gaseous Ti(OtBu)3⁺, singlet, cation of: tris(tert-butoxo)titanium / ωB97X-D3(BJ) / zero-point energy 10.355 eV
gaseous OsOCl⁻, singlet, anion of: chlorooxoosmium / ωB97X-D3(BJ) / zero-point energy 0.086 eV
gaseous InH3(py)⁻, doublet, anion of: trihydrido(pyridine)indium / ωB97X-D3(BJ) / zero-point energy 2.844 eV
gaseous GaF3⁺, doublet, cation of: gallium trifluoride / ωB97X-D3(BJ) / zero-point energy 0.153 eV
gaseous AlHEt⁻, singlet, anion of: ethylhydridoaluminium / ωB97X-D3(BJ) / zero-point energy 1.849 eV
gaseous SiFCl2Br, name: bromodichlorofluorosilane / ωB97X-D3(BJ) / zero-point energy 0.224 eV / lowest harmonic wavenumber 137 cm-1 / highest harmonic wavenumber 940 cm-1
gaseous GaCl2(Me-amd)⁺, doublet, cation of: dichloro(N,N'-dimethylacetamidinato)gallium / ωB97X-D3(BJ) / zero-point energy 3.630 eV
gaseous CuF(NH2), name: amidofluorocopper / ωB97X-D3(BJ) / zero-point energy 0.719 eV / lowest harmonic wavenumber 112 cm-1 / highest harmonic wavenumber 3639 cm-1
gaseous RhS⁺, quintet, cation of: rhodium monosulfide / ωB97X-D3(BJ) / zero-point energy 0.026 eV / harmonic wavenumber 416 cm-1
gaseous ZrCl2(OiPr), name: dichloro(isopropoxo)zirconium / ωB97X-D3(BJ) / zero-point energy 2.744 eV
gaseous FeO(OH)2⁺, quartet, cation of: dihydroxooxoiron / ωB97X-D3(BJ) (remark: a ground state's spin is unsure) / zero-point energy 0.759 eV / lowest harmonic wavenumber 141 cm-1 / highest harmonic wavenumber 3779 cm-1
gaseous MgEtCl⁻, doublet, anion of: chloro(ethyl)magnesium / ωB97X-D3(BJ) / zero-point energy 1.739 eV
gaseous Zn(allyl)Me, name: (allyl)(methyl)zinc / ωB97X-D3(BJ) / zero-point energy 2.863 eV
gaseous SOF2⁺, doublet, cation of: thionyl fluoride / ωB97X-D3(BJ) / zero-point energy 0.273 eV
gaseous La(SH)3, name: tris(sulfanyl)lanthanum / ωB97X-D3(BJ) / zero-point energy 0.687 eV / lowest harmonic wavenumber 15 cm-1 / highest harmonic wavenumber 2722 cm-1
gaseous SeMe⁻, singlet, anion of: methylselenium / ωB97X-D3(BJ) / zero-point energy 0.982 eV / lowest harmonic wavenumber 612 cm-1 / highest harmonic wavenumber 3092 cm-1
gaseous HfCl2(OtBu)⁻, singlet, anion of: (tert-butoxo)dichlorohafnium / ωB97X-D3(BJ) / zero-point energy 3.461 eV
gaseous Ti(GeH3)Cl3⁻, doublet, anion of: trichloro(germyl)titanium / ωB97X-D3(BJ) / zero-point energy 0.701 eV / lowest harmonic wavenumber 8 cm-1 / highest harmonic wavenumber 2054 cm-1
gaseous AlMe(OH)⁺, singlet, cation of: hydroxo(methyl)aluminium / ωB97X-D3(BJ) / zero-point energy 1.333 eV / lowest harmonic wavenumber 144 cm-1 / highest harmonic wavenumber 4003 cm-1
gaseous ClO2F, name: fluorodioxochlorine / ωB97X-D3(BJ) / zero-point energy 0.286 eV
gaseous Mo(NtBu)2Me2⁺, doublet, cation of: bis(tert-butylimido)dimethylmolybdenum / ωB97X-D3(BJ) / zero-point energy 8.809 eV
gaseous Hdmap⁺, doublet, cation of: 1-dimethylamino-2-propanol / ωB97X-D3(BJ) / zero-point energy 4.957 eV
gaseous SnMe(vinyl)⁻, doublet, anion of: methyl(vinyl)tin / ωB97X-D3(BJ) / zero-point energy 2.056 eV
gaseous Cr(OH)⁻, quintet, anion of: hydroxochromium / ωB97X-D3(BJ) / zero-point energy 0.310 eV